Ni5Sn (space group Cmmm) by PBEsol+DMFT => maximum dynamically screened moment of a d shell in the paramagnetic state 0.190 μB, largest instantaneous d-shell magnetic moment 1.013 μB, quasiparticle mass enhancement 1.812
CsTiO6Br (space group No. 149) by DFT-PBEsol (remark: doubtful) => ⟨ε_∞⟩ 4.183, isotropically averaged refractive index n(λ → ∞) 2.045
AgZn2InSe4 (space group No. 121) by DFT (r2SCAN) => atomic volume 25.3 Å3/atom
K2NaAs (space group No. 216) by hybrid DFT (HSE06) => calculated band-gap energy 1.26 eV